First-principles data

diamond cubic Si, Caᵢ center, charge 0, spin 1, about C3v symmetry, nucleus: Si with 4 Si at 2.34 to 2.49 Å and 1 Ca at 2.82 Å, 2.82 Å from the atom with the most spin, mean of 3 alike by PBEsol on HSE06 geometries (remark: probably depends on the cell's size; the isotropic part lacks core polarization) -> isotropic hyperfine constant a(²⁹Si) 1.48 MHz, axial spin-dipolar term b of the ²⁹Si A-tensor (A∥ = a_iso + 2b) -0.73 MHz
4H-SiC, defect pair of interstitial F and a vanadium substitutional on Si, 4H polytype, charge -1, spin 1/2, on the hexagonal site of Si, about Cs symmetry, nucleus: Si with 4 C at 1.85 to 1.90 Å, 3.1 Å from the atom with the most spin, mean of 2 alike by DD-PBE0 on HSE06 geometries (remark: a mean over unlike nuclei or directions; the isotropic part lacks core polarization) -> isotropic hyperfine constant a(²⁹Si) -26.7 MHz, axial spin-dipolar term b of the ²⁹Si A-tensor (A∥ = a_iso + 2b) -1.65 MHz
hafnon (HfSiO₄), Si_Hf–Al_Si pair, charge 0, spin 1/2, about C1 symmetry, nucleus: Si with 4 O at 1.57 to 1.64 Å, 2.77 Å from the atom with the most spin by HSE (remark: a lower, rearranged state exists; the isotropic part lacks core polarization) -> isotropic hyperfine constant a(²⁹Si) 16.4 MHz, axial spin-dipolar term b of the ²⁹Si A-tensor (A∥ = a_iso + 2b) 0.60 MHz
hafnium zirconium oxide HfZrO₄ in Pc, Si_Hf–Mg_Hf pair, polar orthorhombic phase, Hf and Zr in alternate (001) planes, charge -1, spin 1/2, about C1 symmetry, nucleus: Si with 4 O at 1.60 to 1.69 Å and 1 Zr at 2.94 Å, part of the defect, 3.24 Å from the atom with the most spin by r2SCAN on HSE06 geometries (remark: this charge is never the stable one; the isotropic part lacks core polarization) -> isotropic hyperfine constant a(²⁹Si) 2.57 MHz, axial spin-dipolar term b of the ²⁹Si A-tensor (A∥ = a_iso + 2b) -0.39 MHz